Simulation summary

F6KMgMn (Cccm) | r2SCAN+U | shear modulus G 39 GPa | E 101 GPa